1. trigonal Ga3SbB2N6 (space group P3m1): rev-vdW-DF2 volume 11.7 Å^3/atom